Computed values

At the r2SCAN+rVV10 level, the (100) surface of Ho2O2Te (I4/mmm) (against: TiO2) (remark: 4f levels left out) shows a VBM depth below vacuum (semi-local functional) of 4.14 eV and an electron affinity χ from a semilocal functional of 2.79 eV.
According to r2SCAN+rVV10, the (11-20) surface of BaSnF6 (R-3) (against: CdTe) has a VBM depth below vacuum (semi-local functional) of 10.05 eV and an electron affinity χ from a semilocal functional of 3.98 eV.
At the r2SCAN+rVV10 level, the (001) surface plane of O6WZn3 (No. 121) shows a VBM depth below vacuum (semi-local functional) of 9.88 eV and an electron affinity χ from a semilocal functional of 7.59 eV.
At the r2SCAN+rVV10 level, the (130) surface plane of K5SbSe4 (No. 36) (remark: a learned potential puts a cut that couldn't be used 0.07 J/m² lower) shows a VBM depth below vacuum (semi-local functional) of 3.65 eV and an electron affinity χ from a semilocal functional of 2.31 eV.
At the r2SCAN+rVV10 level, the (001) surface plane of Br2Se2Ta (No. 12) (against: TiO2) shows a VBM depth below vacuum (semi-local functional) of 5.15 eV and an electron affinity χ from a semilocal functional of 4.28 eV.
At the r2SCAN+rVV10 level, the (010) surface plane of H3In2O6Tl (No. 31) shows a VBM depth below vacuum (semi-local functional) of 7.32 eV and an electron affinity χ from a semilocal functional of 5.62 eV.
At the r2SCAN+rVV10 level, the (100) surface plane of As2GeO7 (No. 14) shows a VBM depth below vacuum (semi-local functional) of 8.71 eV and an electron affinity χ from a semilocal functional of 5.12 eV.
According to r2SCAN+rVV10, the (100) surface plane of CdLi2S4Sn (No. 12) (remark: about 0.7 eV more on a face of like energy) has a VBM depth below vacuum (semi-local functional) of 5.91 eV and an electron affinity χ from a semilocal functional of 3.99 eV.
According to r2SCAN+rVV10, the (001) surface of Sr2AlO3Cl (P4/nmm) has a VBM depth below vacuum (semi-local functional) of 6.13 eV and an electron affinity χ from a semilocal functional of 1.89 eV.
At the r²SCAN level, the (001) surface plane of LaB3O6 (lanthanum metaborate) (No. 15) shows a VBM depth below vacuum (semi-local functional) of 6.88 eV and an electron affinity χ from a semilocal functional of 1.45 eV.
At the r2SCAN+rVV10 level, the (100) surface plane of N2O13Sn4 (No. 4) shows a VBM depth below vacuum (semi-local functional) of 8.25 eV and an electron affinity χ from a semilocal functional of 6.51 eV.
At the r2SCAN+rVV10 level, the (011) surface plane of F2GaH2N (No. 19) (against: InP) (remark: about 0.4 eV less on a face of like energy) shows a VBM depth below vacuum (semi-local functional) of 9.21 eV and an electron affinity χ from a semilocal functional of 4.56 eV.